Simulation summary

ordered Sn0.875Ge0.125O2 (#71), point defect v_O^0, oxygen-rich environment, lattice site 4f at (x, y, z) = (0.21, 0.5, 0) by r2SCAN meta-GGA → unrelaxed E_form 4.63 eV, Δμ_tot 0.0 μ_B
FeO6SrTe (#5) by r2SCAN meta-GGA → volume 13.7 A^3/atom
hexagonal MoP(10-11) surface, terminated by P over Mo and, on the other side, terminated by Mo over P by r2SCAN meta-GGA → γ_avg 2.11 J m⁻², mean tensile surface stress averaged over in-plane directions 3.4 N/m
CaO6P2 (#9), point defect C_O, Wyckoff position 4a (0.11, 0.1, 0.54) by r2SCAN with HSE06 band edges → trap level Et − Ev (2+/1+) 1.49 eV, trap depth Ec − Et (2+/1+) 6.20 eV, trap level Et − Ev (1+/0) 3.64 eV, trap depth Ec − Et (1+/0) 4.05 eV, trap level Et − Ev (0/1-) 3.97 eV, trap depth Ec − Et (0/1-) 3.72 eV
BaCuS3Sc (#63), point defect Cu_Ba by HSE06 hybrid DFT → trap level Et − Ev (0/1-) 0.03 eV, trap depth Ec − Et (0/1-) 1.74 eV
M'-type O4TaY, point defect Y_Ta, at the chemical potential limit most favorable to the defect by r2SCAN with HSE06 band edges (remark: further charges may be stable) → defect formation enthalpy with the Fermi energy at midgap 0.50 eV
Ca2NiSr (#63) by r2SCAN+rVV10 → theoretical band gap of the monolayer 0.00 eV
GaAl7N8 (Cm), (11-1) surface, ending in 2 Al over 2 N, 2 N and 2 Al and, on the other side, ending in GaAl over 2 N by r2SCAN meta-GGA → γ_avg 3.32 J m⁻², mean tensile surface stress averaged over in-plane directions -0.7 N/m